Computed values

Q: What does r²SCAN give for GaSb2O4Br (P4/mmm)?
A: The formation energy from the elements is -1.40 eV atom⁻¹.

Task: estimate the r²SCAN-L result for MoZr4HfN6 (P3m1).
Answer: formation energy from the elements -1.54 eV atom⁻¹